With rev-vdW-DF2, we obtain for the dissociation of adsorbed WO<sub>2</sub>Cl<sub>2</sub> into adsorbed WO<sub>2</sub>Cl and Cl on I-covered, Si-terminated tetragonal WSi<sub>2</sub>(112) (5.6 I nm⁻²) (lateral cell area: 1.24 nm²) (remark: the saddle has no imaginary mode on a rigid slab; the surface itself rearranges; counts from the reactant's rearranged layer; the top may be too high, as its layer is in a higher form than the reactant's; may include a further rebuilding of the surface) a tungsten-chlorine distance in the activated complex (bond being broken) of 3.14 Å, a transition-state net Bader charge of the adsorbate of -2.82 e and an E<sub>ZPE</sub>(TS) − E<sub>ZPE</sub>(IS) of -0.01 eV.